Compound; System; Method; Remark; Result
gaseous LaH; name: lanthanum monohydride; ωB97M-V without VV10//ωB97X-D3(BJ); spin-contaminated; dipole moment 2.82 D
gaseous WO2(NH2NH)Cl; -; ωB97X-D3(BJ); -; dipole moment 6.42 D
gaseous RuH(NHSi(NH2)3)(dmbd)(CO)2; dmbd: 2,3-dimethylbutadiene; ωB97X-D3(BJ); -; dipole moment 3.72 D
He + Kr system (two neutral atoms in free space); lowest-energy state found, μ > 0 for Kr(δ+) polarity; scalar-relativistic r²SCAN; -; "dipole moment (0.3 Å apart) 3.21 D; dipole moment (0.35 Å apart) 3.73 D; dipole moment (0.4 Å apart) 4.49 D; dipole moment (0.45 Å apart) 4.79 D; dipole moment (0.5 Å apart) 4.53 D; dipole moment (0.6 Å apart) 3.58 D"
K + Cd system (two neutral atoms in free space); lowest-energy state found, μ > 0 for Cd(δ+) polarity; scalar-relativistic r²SCAN; -; "dipole moment (2 Å apart) -6.84 D; dipole moment (2.2 Å apart) -6.85 D; dipole moment (2.4 Å apart) 0.61 D; dipole moment (2.6 Å apart) 0.13 D; dipole moment (2.8 Å apart) -0.35 D; dipole moment (3 Å apart) -0.79 D"
gaseous Te(OH)(OEt); name: ethoxo(hydroxo)tellurium; ωB97M-V without VV10//ωB97X-D3(BJ); -; dipole moment 0.38 D
Ti + Os system (two neutral atoms in free space); lowest-energy state found, μ > 0 for Os(δ+) polarity; scalar-relativistic r²SCAN; -; "dipole moment (0.7 Å apart) -2.95 D; dipole moment (0.8 Å apart) -2.74 D; dipole moment (0.9 Å apart) -3.02 D; dipole moment (1 Å apart) -3.53 D; dipole moment (1.1 Å apart) -3.93 D; dipole moment (1.2 Å apart) -4.05 D"
gaseous SnH2(tBu); name: (tert-butyl)dihydridotin; ωB97M-V without VV10//ωB97X-D3(BJ); -; dipole moment 1.06 D
gaseous ReO(OH); name: hydroxooxorhenium; ωB97M-V without VV10//ωB97X-D3(BJ); -; dipole moment 2.87 D
gaseous MoO2(CH3C(O)CHC(CH2)O)(acac); acac: acetylacetonate; ωB97X-D3(BJ); -; dipole moment 6.40 D
gaseous Ti(CH3)2Cl2; -; ωB97X-D3(BJ); -; dipole moment 2.15 D
gaseous Ir(acac)(C2H4); name: (acetylacetonato)(ethylene)iridium; ωB97M-V without VV10//ωB97X-D3(BJ); -; dipole moment 2.63 D
gaseous MoMeCl5; name: pentachloro(methyl)molybdenum; ωB97M-V without VV10//ωB97X-D3(BJ); -; dipole moment 2.10 D
Rb + Mo system (two neutral atoms in free space); lowest-energy state found, μ > 0 for Mo(δ+) polarity; scalar-relativistic r²SCAN; -; "dipole moment (0.8 Å apart) -0.39 D; dipole moment (0.9 Å apart) -0.42 D; dipole moment (1 Å apart) -0.92 D; dipole moment (1.1 Å apart) -0.40 D; dipole moment (1.2 Å apart) 0.08 D; dipole moment (1.3 Å apart) 0.13 D"
gaseous Zr(NEtMe)2; name: bis(ethylmethylamido)zirconium; ωB97M-V without VV10//ωB97X-D3(BJ); "a ground state's spin is unsure; spin-contaminated"; dipole moment 0.43 D
an isolated pair of neutral Ar and Ga atoms; lowest electronic state found, positive if the Ga end is positive; scalar-relativistic r²SCAN; -; "dipole moment (3 Å apart) -0.71 D; dipole moment (3.25 Å apart) -0.44 D"